DFT results

calcium yttrium titanium oxide (Ca3YTi4O12) (Pm, no. 6); DFT-HSE06; theoretical bandgap 0.0 eV
lithium silver niobium selenide (LiAg2NbSe4) (P-42m, no. 111); DFT-HSE06; theoretical bandgap 1.9 eV